Calculated properties

tetragonal Co2 Ga1 Zn1 [I4/mmm, #139] by r²SCAN → absorption of a small sphere in water (400 to 700 nm) 17 μm²/μm³, absorption of a small sphere in water (700 to 1350 nm) 5.4 μm²/μm³